Calculated properties

The Be–Cl complex (Be_Si–Cl_C) in 4H-silicon carbide [P6_3mc, hexagonal] (4H structure, net charge +1, at the C position with 4 Si atoms 1.89 Å away and the Si position with 4 C atoms 1.89 to 1.90 Å away) was studied in r2SCAN meta-GGA, where its average partial charge from Bader analysis of 2 silicon atoms 3.5 Å away from the defect center equals 2.74 e, its average partial charge from Bader analysis of 2 silicon atoms 3.7 Å away from the defect center equals 2.73 e and its average partial charge from Bader analysis of 3 carbon atoms 4.1 Å away from the defect center equals -2.73 e.